Simulation summary

We ran r²SCAN on LiCuF6 (#148) and found that its calculated density is 3.52 g/cc, its energy above the convex hull of competing phases is 107 meV/atom and its E_coh is 2.89 eV/atom.
We ran GGA-PBE on Fe2O3 (iron sesquioxide) (#191) and found that its largest atomic magnetic moment is 2.75 μ_B, its magnetisation μ0M is 0.10 T, its absolute value of the spin polarization at EF is 86 % and its lowest energy among non-FM spin configurations, referenced to FM is -291 meV per magnetic atom. Experiment gives Fe2O3 (maghemite (γ), inverse spinel, Fd-3m) a saturation magnetisation of 0.522 T. Experiment gives Fe2O3 (α, R-3c) an ordered moment of 4.9 μB (for Fe, 4.2 K).